With DFT (r2SCAN), we obtain for a copper substitutional on carbon in 4H-silicon carbide (#186) (neutral defect at the carbon k site in 4H, 3 unpaired spins) a radial distance R of the 4 nearest Si atoms from Cu of 2.11 angstrom and a stretching force constant between copper and each of its 4 nearest silicon atoms of 12.9 eV/Å².

With DFT-PBEsol, we obtain for copper at an interstitial site in diamond cubic silicon (defect charge of +1) a radial distance R of the 4 nearest Si atoms from Cu of 2.43 angstrom, a stretching force constant between copper and each of its 4 nearest silicon atoms of 3.0 eV/Å², a copper–silicon separation for the 5th to 10th closest neighbouring silicon atoms of 2.73 angstrom and a Cu–Si stretching force constant for the 5th to 10th nearest Si atoms of 0.7 eV/Å².